Computed values

We ran PET-OMAD-S (machine-learned potential) on the Pt_Cu defect in Sc₂CuSi₃ [Fmmm, #69] (substitution level 1/6) and found that its energy of substitution is -1.30 eV.